With HSE06-D3(BJ)//r²SCAN+rVV10, we obtain for the etch step (*O)3SiF + HF(g) + HF(g) → (*O)2SiF2 + *OH + HF(g) (HF breaking the Si-O back bond, with a second HF as the proton's relay) on α-cristobalite SiO<sub>2</sub>(101) surface with 4.9 NH<sub>2</sub> groups per nm² (computational cell spanning 1.63 nm² in the surface plane) (remark: not checked against measurements; a better way to the gas may need less; the surface is metastable, as it has a lower form) a desorption energy E<sub>des</sub> of the volatile product of 0.56 eV.
Calculations on the reaction O-H* + O-TaCl4* → (O)2TaCl3* + HCl (later ligand exchange; following O-H* + TaCl5 → O-TaCl4* + HCl; the grafted Ta is bonded to one O of the surface; one surface proton has also moved) on non-crystalline Ta<sub>2</sub>O<sub>5</sub> with 4.7 surface OH per nm² (cell cross-section 1.27 nm² parallel to the surface) with r²SCAN+rVV10 (remark: not checked against measurements; includes a rearrangement after desorption; may be largely strain; one patch of a glass that a learned potential made) yield a desorption energy of the gas-phase product of -0.01 eV.
With RPBE//r²SCAN+rVV10, we obtain for the reaction N-H* + Sn(tBu)(NMe2)3 → N-Sn(tBu)(NMe2)2* + HNMe2 (first ligand exchange) on (0001)-oriented beta-Si<sub>3</sub>N<sub>4</sub> with surface concentrations of 6.0 NH<sub>2</sub>/nm2 and 6.0 NH/nm2 (calculated in a cell of 1.50 square nanometers) (remark: not checked against measurements; includes a rearrangement after desorption) an E<sub>des</sub> of the gas-phase product of -1.89 eV.